Calculated properties

ZnSnPAs (Pmm2), +0.5% uniaxial strain along [010] / DFT-PBE / largest As–ligand distance in the first coordination shell: 2.641 angstrom / average lateral strain: -0.123 %